r2SCAN predicts that LaPd9Au3 (space group C2/m) has an electric field gradient V_zz at La of -0.63 ×10²¹ V/m², a (V_xx − V_yy)/V_zz at the La site of 0.50, an absolute value of eQV_zz/h at the lanthanum nucleus of 3.12 MHz and a maximum lanthanum nuclear quadrupole resonance (NQR) frequency of 0.650 MHz.

r2SCAN predicts that Ni2RuZnC (space group P4/mmm) has an electric field gradient V_zz at Ni of 4.48 ×10²¹ V/m², a (V_xx − V_yy)/V_zz at the Ni site of 0.80, an absolute value of eQV_zz/h at the nickel nucleus of 17.5 MHz, a maximum nickel nuclear quadrupole resonance (NQR) frequency of 9.66 MHz, an electric field gradient V_zz at Ru of -6.40 ×10²¹ V/m² and a (V_xx − V_yy)/V_zz at the Ru site of 0.00.

r2SCAN predicts that Y2Co2AlSn3 (space group Cm) has an electric field gradient V_zz at Al of 2.95 ×10²¹ V/m², a (V_xx − V_yy)/V_zz at the Al site of 0.00, an absolute value of eQV_zz/h at the aluminum nucleus of 10.4 MHz and a maximum aluminum nuclear quadrupole resonance (NQR) frequency of 3.13 MHz.

r2SCAN gives orthorhombic niobium platinum sulfide (Nb2Pt3S8) (space group Pbam, orthorhombic) an electric field gradient V_zz at Nb of -6.73 ×10²¹ V/m², a (V_xx − V_yy)/V_zz at the Nb site of 0.82, an absolute value of eQV_zz/h at the niobium nucleus of 52.1 MHz and a maximum niobium nuclear quadrupole resonance (NQR) frequency of 8.18 MHz.

r2SCAN predicts that Fe2Co13 (space group P-1) has an electric field gradient V_zz at Fe of 0.71 ×10²¹ V/m² and a (V_xx − V_yy)/V_zz at the Fe site of 0.40.

r2SCAN predicts that Na3LiHf2Se6 (space group C2/m) has an electric field gradient V_zz at Li of 0.00 ×10²¹ V/m², an electric field gradient V_zz at Hf of -1.16 ×10²¹ V/m², a (V_xx − V_yy)/V_zz at the Hf site of 0.30, an absolute value of eQV_zz/h at the hafnium nucleus of 94.3 MHz and a maximum hafnium nuclear quadrupole resonance (NQR) frequency of 20.0 MHz.

r2SCAN gives monoclinic GdCd4O(BO3)3 (space group Cm, monoclinic) an electric field gradient V_zz at Gd of -16.6 ×10²¹ V/m², a (V_xx − V_yy)/V_zz at the Gd site of 0.87, an absolute value of eQV_zz/h at the gadolinium nucleus of 509 MHz and a maximum gadolinium nuclear quadrupole resonance (NQR) frequency of 285 MHz.

r2SCAN predicts that tetragonal MgRh2Ga intermetallic (space group P4/mmm, tetragonal) has an electric field gradient V_zz at Ga of -2.00 ×10²¹ V/m², a (V_xx − V_yy)/V_zz at the Ga site of 0.00, an absolute value of eQV_zz/h at the gallium nucleus of 8.27 MHz and a maximum gallium nuclear quadrupole resonance (NQR) frequency of 4.14 MHz.

r2SCAN+rVV10 predicts that C18H20CoN4O6 (space group P-1) has an electric field gradient V_zz at Co of -13.2 ×10²¹ V/m², a (V_xx − V_yy)/V_zz at the Co site of 0.82, an absolute value of eQV_zz/h at the cobalt nucleus of 134 MHz and a maximum cobalt nuclear quadrupole resonance (NQR) frequency of 26.7 MHz.

r2SCAN predicts that monoclinic CrUOSe2 (space group C2/m, monoclinic) has an electric field gradient V_zz at O of 2.64 ×10²¹ V/m², a (V_xx − V_yy)/V_zz at the O site of 0.12, an absolute value of eQV_zz/h at the oxygen nucleus of 1.63 MHz and a maximum oxygen nuclear quadrupole resonance (NQR) frequency of 0.489 MHz.

r2SCAN predicts that tetragonal Rh2Ga intermetallic (space group I4/mmm, tetragonal) has an electric field gradient V_zz at Rh of 0.50 ×10²¹ V/m², a (V_xx − V_yy)/V_zz at the Rh site of 0.00, an electric field gradient V_zz at Ga of -2.16 ×10²¹ V/m², a (V_xx − V_yy)/V_zz at the Ga site of 0.00, an absolute value of eQV_zz/h at the gallium nucleus of 8.95 MHz and a maximum gallium nuclear quadrupole resonance (NQR) frequency of 4.47 MHz.

r2SCAN+rVV10 predicts that CrSeI (space group Cmcm) has an electric field gradient V_zz at Cr of 1.87 ×10²¹ V/m², a (V_xx − V_yy)/V_zz at the Cr site of 0.55, an absolute value of eQV_zz/h at the chromium nucleus of 6.79 MHz, a maximum chromium nuclear quadrupole resonance (NQR) frequency of 3.56 MHz, an electric field gradient V_zz at Se of -3.97 ×10²¹ V/m² and a (V_xx − V_yy)/V_zz at the Se site of 0.92.